Computed values

Compound & Space group & Functional & Computed band gap [eV] \\
\hline
trigonal La$_{3}$YO$_{6}$ & P3m1, no. 156 & MGGAC & 4.53 \\